{"compound": "Sc2TeS", "space_group": "R3m", "system": "-2% biaxial strain in the (11-20) plane", "method": "r2SCAN meta-GGA", "remark": "doubtful: the average over energy may be far from the value at the Fermi level itself, and can even change the other way", "mean density of states in a window of roughly ±0.2 eV centred on E_F [states/eV per atom]": 0.185}